DFT results

non-crystalline HfO$_{2}$ layer over a non-crystalline InGa$_{3}$Zn$_{2}$O$_{8}$ underlayer, In atom (bonded to 4 O at 2.06 to 2.49 Å and 1 N at 2.17 Å; bonded to the added N; 6.0 Å into the amorphous InGa3Zn2O8 from the other interface) at an O vacancy with added N (charge 0; spin moment 1 μB; 6.4 Å into the amorphous InGa3Zn2O8 from the interface) in a stack | r2SCAN ΔSCF on HSE06 geometries (remark: atoms' shifts narrowly missed their lab check; one small model of the interface; the mean of any spin-split line) | In 3d core-level shift with respect to the mean binding energy in the interior of a-InGa$_{3}$Zn$_{2}$O$_{8}$ without the defect: 0.00 eV